GGA-PBEsol predicts that ordered Zn0.6Hg0.4S0.8Te0.2 in Imm2, No. 44 (+0.8% biaxial strain in the (001) plane) has a density of states within about 0.2 eV of the Fermi level of 0.038 states/eV per atom, an energy relative to the unstrained cell of 0.520 meV/atom and a mean in-plane stress, positive in tension of 0.505 GPa.

CHGNet 0.3.0 (machine-learned potential) predicts that HfNi2Al5 in I4/mmm, No. 139 (-1.5% biaxial strain in the (001) plane) has an energy relative to the unstrained cell of 1.476 meV/atom and a mean in-plane stress, positive in tension of -1.051 GPa.

LDA predicts that KSrSb in P4/nmm, No. 129 (remark: without LO-TO splitting) has a highest zone-center phonon of 147 cm⁻¹.

GGA-PBEsol predicts that Sr2BiI in R-3m (remark: without LO-TO splitting) has a highest zone-center phonon of 131 cm⁻¹.